{"compound": "silicon disulfide (SiS2)", "system": "substitutional gallium impurity at the silicon site (Ga_Si) in a sheet, sublattice concentration 1/8", "method": "HSEsol", "conduction band minimum below the vacuum level [eV]": 6.9}